Calculated properties

We ran r²SCAN+rVV10 on CrNi3Zn2 [P4/mmm] (on the lattice of MoNi3Zn2) and found that its theoretical bandgap energy is 0.00 eV.